First-principles data

* non-crystalline In–Ga–Zn oxide with [In]:[Ga]:[Zn] = 3:2:1, O atom (bonded to 1 In, 1 Ga and 1 Zn; 3.45 Å from the defect) at interstitial H (charge -1; as a hydroxyl; nearest metals Ga at 2.6 Å, In at 2.7 Å, In at 2.8 Å, In at 3.0 Å and In at 3.4 Å): LAK on r²SCAN geometries (remark: such values missed their lab check; a learned potential made the glass; it may ionize in a larger cell; metals trap two of the electrons, and in HSE06 such forms are almost never as stable as charge +1) quadrupole coupling C_Q of ¹⁷O -5.34 MHz
* cubic Cu3Pt (Pm-3m, cubic), cleavage on the (111) plane, L1₂ structure, mixed Cu and Pt termination on both sides, cut across a 2.13 Å interlayer gap: RPBE on rescaled r²SCAN geometries (remark: not checked against measurements) relaxed work of separation (both faces together, in the 1×1 cell) 2.33 J/m², rigid work of separation (both faces together, unrelaxed) 2.34 J/m², peak traction (in rigid separation, estimated at r2SCAN's peak opening) 19.3 GPa
* monoclinic HfO2 (P21/c), Al on Hf's site next to interstitial Cu, charge +1, spin 1/2, about C1 symmetry, nucleus: Cu with 5 O at 1.90 to 2.30 Å, 1 Al at 2.49 Å and 1 Hf at 2.69 Å, part of the defect and with the most spin: PBEsol on HSE06 geometries (remark: transition-metal guests' couplings missed their lab check; much of the isotropic part may be the PAW potential's error; the orbital term is left out, and may be large) isotropic ⁶³Cu hyperfine coupling a -213 MHz
* alpha-quartz silicon(IV) oxide, S–Ge defect pair (S_{O}–Ge_{Si}), charge -1, spin 1/2, about C1 symmetry, nucleus: O with 1 Si at 1.58 Å and 1 Ge at 1.82 Å, 1.82 Å from the atom with the most spin: DFT-HSE06 (remark: a lower, rearranged state exists) isotropic ¹⁷O hyperfine coupling a -28.7 MHz, axial ¹⁷O hyperfine coupling b (A∥ = a + 2b) -2.33 MHz, quadrupole coupling eQVzz/h of ¹⁷O -5.91 MHz, field-gradient asymmetry η 0.36, net spin on the atom (in its Voronoi cell) 0.015 electrons, net s spin on the atom (in its PAW sphere) 0.003 electrons
* gallium mononitride (GaN), Si–Ca defect pair (Si_{Ga}–Ca_{Ga}), charge +1, spin 1/2, about C1 symmetry, nucleus: Si with 4 N at 1.73 to 1.80 Å, part of the defect, 5.36 Å from the atom with the most spin: DD-PBE0 on HSE06 geometries net spin on the atom (in its Voronoi cell) 0.000 electrons
* 3C-carborundum, substitutional B on the C site (B_{C}), N↑ − N↓ equivalent to 1 μB at q = 0 and 0 μB at q = -1: DFT-r2SCAN (remark: from an extrapolated curve; such values missed their lab check) relaxation energy (charge 0, from the geometry of charge -1) 0.25 eV, Huang Rhys factor (charge 0, from the geometry of charge -1) 3.9
* indium zinc oxide (amorphous, 1 In per 2 Zn), In atom (bonded to 5 O; to 6 O without the defect; 2.62 Å from the defect) at an O vacancy with two H 4.1 and 4.2 Å away (charge 0; as two H on metals; the missing O was bonded to 4 In; the metals nearest to the vacant site are In at 2.3 Å, In at 2.6 Å, In at 2.6 Å, In at 2.8 Å and Zn at 3.0 Å): LAK on r²SCAN geometries (remark: such values missed their lab check, which had only other elements; a learned potential made the glass) quadrupole coupling C_Q of ¹¹⁵In 351 MHz
* hydroxylated β-Ga2O3(010) (5.8 terminal OH/nm², 5.8 bridging OH/nm²), Ga atom (in C2H5Ga; bonded to C, and to 4 O of the surface) of the adsorbed product of the step O-H* + O-GaEt2* → (O)2GaEt* + C2H6 (earlier: GaEt3 binds at O-H and loses Et as C2H6), adsorbed at a surface density of 0.73 × 10¹⁴ per cm²: r²SCAN ΔSCF on r²SCAN+rVV10 geometries (remark: not checked against measurements; the product may have lower forms) core-level Ga 2p3/2 binding-energy shift (relative to Ga bonded to 3 C in gaseous GaEt3) -0.70 eV, initial-state part of the Ga 2p3/2 shift (relative to Ga bonded to 3 C in gaseous GaEt3) -0.18 eV, final-state (screening) part of the Ga 2p3/2 shift (relative to Ga bonded to 3 C in gaseous GaEt3) -0.52 eV
* non-polar orthorhombic (Pbcn) HfO2 with Sc on 6.25% of the cation sites and H on 3.12% of the anion sites, stress-free, one quasi-random Hf30Sc2O62H2 cell: DFT-PBEsol (remark: not checked against measurements) shortest edge of the pseudocubic cell 4.907 Å, middle edge of the pseudocubic cell 5.198 Å, longest edge of the pseudocubic cell 5.703 Å
* Si0.5Ge0.5(100) with every Si–Ge dimer saturated by OH (on Si) and H (on Ge), adjacent dimers in a row oppositely oriented, N atom (in C8H25HfN4; bonded to H, 2 C and Hf) of reacted Hf(NMe2)4 (turned into C8H25HfN4 (with H from the slab, on O)), adsorbed at a surface density of 0.82 × 10¹⁴ per cm²: PBEsol ΔSCF on r²SCAN+rVV10 geometries (remark: not checked against measurements; one random arrangement of the alloy; other products may be lower) core-level N 1s binding-energy shift (relative to N bonded to 2 C and Hf in gaseous Hf(NMe2)4) 1.10 eV
* adsorbed Mo monomer on compressively strained Al(111) (3%, biaxial): transition-state theory on r²SCAN+rVV10 (remark: not checked against measurements; the adatom is metastable, as it's lower once it enters or rearranges the surface; functionals disagree on its spin; the prefactor is assumed, and may be tenfold off) rate per path of exchange with a surface atom (25 °C) 0.24 s⁻¹, rate per path of exchange with a surface atom (100 °C) 150 s⁻¹, rate per path of exchange with a surface atom (250 °C) 250000 s⁻¹, rate per path of exchange with a surface atom (400 °C) 1.6e+07 s⁻¹
* Ag diffusion along the coincidence interface of Cu(111) with Ti(0001), 4:3 interface supercell, azimuthal rotation 30°, misfit strain of -0.6% and -0.6% taken up by Ti: DFT-PBEsol (remark: the same calculation in r2SCAN missed its lab check; an idealized interface) migration barrier of the pair of substitutional Ag and a vacancy on Cu sites (along [-101]) 0.80 eV, migration barrier of the pair of substitutional Ag and a vacancy on Cu sites (along [1-21]) 0.80 eV
* gaseous In2(C4H7O3)2(Me)4 (C4H7O3 has SMILES COC(=O)C(C)[O-]), from the crystal with space group P21: rev-vdW-DF2 dipole moment 0.00 D, lowest harmonic wavenumber 16 cm-1, mean In-O bond length 2.237 Å, mean In-C bond length 2.162 Å
* hafnon (hafnium(IV) silicate), H–Ti defect pair (H_{i}–Ti_{Hf}), C1 geometry, q = 0: DFT-r2SCAN bond length H-O (at the defect) 0.985 Å, distance H···O (to the nearest acceptor that the defect's H faces) 2.054 Å, net spin moment 1 μB
* gaseous Al(CH3CH(CH3)O)(CH3)F: ωB97X-D3(BJ) dipole moment 0.85 D
* non-crystalline In–Ga–Zn oxide with [In]:[Ga]:[Zn] = 1:4:1, O atom (bonded to 1 In and 2 Ga; 3.42 Å from the defect) at interstitial H (charge -1; as a hydroxyl; nearest metals Zn at 2.4 Å, Ga at 2.4 Å, Ga at 2.4 Å, Ga at 2.5 Å and Ga at 2.7 Å): LAK on r²SCAN geometries (remark: such values missed their lab check; a learned potential made the glass; metals trap two of the electrons, and in HSE06 such forms are almost never as stable as charge +1; includes a lasting rearrangement of the glass) quadrupole coupling C_Q of ¹⁷O 4.18 MHz
* Si0.5Ge0.5 (001) 2x1, clean, fully strained to Si, in-plane strain −2.0%, reaction Al (adatom) + Si (top layer) → Al (top layer) + Si (adatom) (an adatom's exchange into the top layer), 2.36 nm² slab cell: rev-vdW-DF2//r²SCAN+rVV10 (remark: not checked against measurements; one random arrangement of the alloy) reverse barrier (largest rise from a minimum to a saddle) 0.64 eV
* Al(CH3)3(ads) → Al(CH3)2(ads) + CH3(ads) on the Al-terminated (110) surface of Al3Ta at a CH3O precoverage of 8.6 nm⁻², simulation cell of 1.4 nm² in the surface plane: r²SCAN+rVV10//rev-vdW-DF2 (remark: this method puts whole depositions too far uphill; an adsorbed state may be short-lived; the surface itself rearranges; the layer rearranges into a higher form than its reference, and a lower one may exist; the layer has a lower arrangement that the search missed) reaction energy (each species adsorbed separately) 0.42 eV
* cubic diamond (carbon), S–Be defect pair (S_{C}–Be_{C}), charge -1, spin 1/2, about Cs symmetry, nucleus: C with 3 C at 1.51 to 1.55 Å and 1 S at 1.70 Å, 1.7 Å from the atom with the most spin, mean of 2 alike: DFT-HSE06 isotropic ¹³C hyperfine coupling a 70.7 MHz, axial ¹³C hyperfine coupling b (A∥ = a + 2b) 4.29 MHz, net spin on the atom (in its Voronoi cell) 0.055 electrons, net s spin on the atom (in its PAW sphere) 0.009 electrons, net p spin on the atom (in its PAW sphere) 0.016 electrons
* aluminium nitride (AlN), H–Ca defect pair (H_{i}–Ca_{Al}), q = +1, S = 1/2, approximately C1 symmetry: DD-PBE0 on HSE06 geometries net spin on all the Al atoms 0.00 electrons, net spin on all the Ca atoms 0.05 electrons, net spin on all the H atoms 0.00 electrons, net spin on all the N atoms 0.95 electrons
* the reaction HCOOH* → COOH* + H* on Ir(111) precovered with 2.9 PF3 per nm², 1.03 nm² cell: rev-vdW-DF2 (remark: not checked against measurements) reaction energy (each species adsorbed separately) -0.72 eV
* one He guest atom on free-standing monolayer h-BN with a double vacancy (two neighbouring atoms removed), at the TS for diffusion through the layer: r²SCAN+rVV10 widening of the opening (mean in-plane move of the nearest B atoms away from the guest) 0.13 Å, largest displacement of an atom of the sheet 0.92 Å, deformation energy of the sheet 0.44 eV, net spin moment 0.00 μB, size of the largest atomic moment that opposes the main one (in its PAW sphere) 0.66 μB, size of the largest atomic moment (in its PAW sphere) 0.66 μB
* polar orthorhombic (Pca21) HfO2 with Al on 6.25% of the cation sites and Ta on 6.25% of the cation sites, (001) film, -2% biaxial strain, Hf28Al2Ta2O64 SQS cell, homogeneous polarization switching via the tetragonal phase: DFT-PBEsol (remark: the same calculation in r2SCAN+rVV10 missed its lab check; real films switch at far lower fields) intrinsic coercive field from the path's steepest slope (forward) 20.8 MV/cm, intrinsic coercive field from the path's steepest slope (backward) 21.6 MV/cm
* amorphous Si3N4 with 4.3 NH2 and 4.3 NH per nm², etch step (*N)3Si(NH2) + HF(g) → (*N)2SiF(NH2) + *NH (HF breaking the Si-N back bond, with a neighbouring group of the surface as the proton's relay), at the Si that starts bonded to N at 1.72, N at 1.75, N at 1.77 and N at 1.77 Å, whose 1.77 Å bond breaks, 1.16 nm² cell: r²SCAN+rVV10 (remark: its edge-sharing tetrahedra may be unusually reactive; one patch of a glass that a learned potential made; one site of one small amorphous model; the surface is metastable, as it has a lower form) zero-point correction to the reaction energy (from the separated reactants to the product) 0.14 eV